Simulation summary

formula, symmetry, case, theory, remark, result
(110) surface of tungsten with a 2×1 superstructure of oxygen in threefold hollows at half-monolayer coverage, -, "surface W atom (bonded to O and 10 W, and to O of the adsorbate; 1.2 Å below the adsorbate-free surface's top heavy atom) beside the adsorbed product of the step H2O → OH* + H* (H2O dissociates at a bond to H), θ = 0.88 nm⁻²", r2SCAN ΔSCF on r2SCAN+rVV10 geometries, "its lab check passed, but had no case like this; the product may have lower forms", "W 4f7/2 core-level binding energy relative to EF (calibrated against one experimental peak) 31.74 eV; ΔBE(W 4f7/2) vs. the substrate peak 0.35 eV; W 4f7/2 CLS in the initial-state approximation, relative to the substrate peak 0.47 eV; screening component of the substrate-referenced tungsten 4f7/2 binding-energy shift -0.12 eV"
"amorphous multicomponent oxide with In, Ga and Zn cations in a mole ratio of 1:3:6", -, "O atom (bonded to 1 Ga and 2 Zn; to 1 In, 1 Ga and 2 Zn without the defect; 3.44 Å from the defect) at an O vacancy (charge +2; the missing O was bonded to 1 In, 1 Ga and 2 Zn; nearest metals Ga at 2.2 Å, Zn at 2.2 Å, Zn at 2.3 Å, In at 2.5 Å and Zn at 2.9 Å)", HSE06 on r2SCAN geometries, such values missed their lab check; a learned potential made the glass, ¹⁷O QCC (C_Q) 5.31 MHz
rutile GeO2, P42/mnm, "N on O's site next to N on O's site, charge +1, spin 1/2, about C1 symmetry, nucleus: Ge with 5 O at 1.87 to 1.89 Å and 1 N at 2.08 Å, 3.11 Å from the atom with the most spin", DD-PBE0 on HSE06 geometries, "this charge is never the stable one; the sign means little, as η is near 1", germanium-73 quadrupole coupling constant (QCC) 19.7 MHz
HfZrO4, Pc, "W on Hf's site next to interstitial H, polar orthorhombic phase, Hf and Zr in alternate (001) planes, charge -1, C1 symmetry, local vibrational mode: the highest of 3, mainly a stretch of W-H", DFT (r2SCAN), -, mode frequency (harmonic) 1910 1/cm; harmonic LVM frequency ω after D-for-H substitution at the defect 1357 1/cm